Simulation summary

MoMn (space group Cmmm) was studied in LDA, where its DOS within ~0.2 eV of EF equals 1.138 states/eV per atom, its avg. Fermi velocity vF equals 4.039 10⁵ m/s, its spin polarization near EF equals 37.94 % and its maximum site-projected spin moment equals 1.198 Bohr magnetons.
WSiC₂ (space group P3m1) (-1% equibiaxial strain in (0001)) was studied in PBEsol (remark: doubtful: the average over energy may be far from the value at the Fermi level itself, and can even change the other way), where its DOS within ~0.2 eV of EF equals 0.314 states/eV per atom.